Simulation summary

Formula & Case & Functional & Remark & Result \\
\hline
amorphous Si$_3$N$_4$ bearing fluorine and NH in a rearranged geometry & one impact of a neutral 15 eV Ar atom, normal-incidence trajectory, lateral offset 1.77 Å from H (0.7 Å above top) and 1.30 Å from N (at top), T = 0 K & r2SCAN molecular dynamics & one trajectory, not a mean; a learned potential made the glass & max. Ar depth relative to the highest host atom (positive below, negative above) -0.20 angstrom; distance of closest approach between the projectile and any F atom 2.74 angstrom; distance of closest approach between the projectile and any H atom 2.07 angstrom; distance of closest approach between the projectile and any N atom 1.99 angstrom; distance of closest approach between the projectile and any Si atom 2.08 angstrom; highest recoil energy among the slab's silicon atoms 0.61 eV \\
Mo(110), with half a layer of O in threefold hollows (2×1) & one impact of a neutral 35 eV Ar atom, incident along the normal, aimed at a point 0.1 Å from the highest atom, which is O, on a line that passes 0.10 Å from O 1.1 Å above the top and 1.65 Å from Mo at the top, slab at 0 K & r2SCAN molecular dynamics & one trajectory, not a mean & max. Ar depth relative to the highest host atom (positive below, negative above) -1.35 angstrom; distance of closest approach between the projectile and any Mo atom 2.29 angstrom; distance of closest approach between the projectile and any O atom 1.37 angstrom; highest recoil energy among the slab's molybdenum atoms 11.24 eV; highest recoil energy among the slab's oxygen atoms 21.45 eV \\
SiO$_2$(101) (α-cristobalite) with single silanols at 4.9 nm⁻² & one impact of a neutral 50 eV Ar atom, incident along the normal, aimed at a point 0.1 Å from the highest Si atom, on a line that passes 0.87 Å from O at the top and 1.68 Å from H 0.1 Å above the top, slab at 0 K & r2SCAN molecular dynamics & one trajectory, not a mean & max. Ar depth relative to the highest host atom (positive below, negative above) 0.44 angstrom; distance of closest approach between the projectile and any H atom 2.06 angstrom; distance of closest approach between the projectile and any O atom 1.54 angstrom; distance of closest approach between the projectile and any Si atom 1.59 angstrom; highest recoil energy among the slab's silicon atoms 6.03 eV; highest recoil energy among the slab's oxygen atoms 17.11 eV \\